Calculated properties

crystal & symmetry & functional & remark & m_e* [mₑ] \\
\hline
In₂Mg₂Br₅Cl & I4/mmm, tetragonal & GGA-PBEsol & doubtful & 0.33 \\
PSe₂S₃F & P1, triclinic & HSE06+D3(BJ) & - & 0.64 \\
Sn₂HfGeO₈ & Cmm2, orthorhombic & mBJ & - & 0.35 \\
PtSrO₃ & Cmcm, orthorhombic & GGA-PBEsol & - & 1.24 \\
Na₂RbAs & Fm-3m, cubic & r²SCAN & - & 0.12 \\
Pb₂SrRb₂Se₄ & C2/m, monoclinic & DFT-LDA & - & 0.30 \\
Cs₂SiH₆ & Fm-3m, cubic & AM05 & - & 0.44 \\
TiLi₂K₂Se₄ & C2/m, monoclinic & r2SCAN+D3(BJ)-ATM & doubtful & 0.51 \\
Cs₂SeF₂Cl₄ & I4/mmm, tetragonal & GGA-PBEsol & - & 0.85 \\
Cd₃SbCl₃ & Pm, monoclinic & GGA-PBEsol & - & 0.17 \\
MgLuNO & P4/mmm, tetragonal & HSE & - & 0.27 \\
NbHfLaO₆ & P-31c, trigonal & r2SCAN-L & doubtful & 3.63 \\
Rb₂SF₄Cl₂ & I4/m, tetragonal & PBEsol+D3(BJ) & doubtful & 1.83 \\
scandium tantalate (ScTaO₄) & I-4m2, tetragonal & GGA-PBEsol & - & 0.48 \\
IrVGe & F-43m, cubic & HSE & - & 0.45 \\
TaSe₂H & R3m, rhombohedral & rVV10 & - & 0.59 \\